Calculated properties

compound, space group, functional, volume [Å³ per atom]
LiBa2Mg2Al5N8, No. 2, hybrid DFT (HSE06), 12.4
ZnGaPS, No. 29, HSEsol, 19.7
Nb2SiS4F3, No. 8, vdW-DF3-opt2, 20.1
TlSiAsO6, P312, r2SCAN+rVV10, 10.4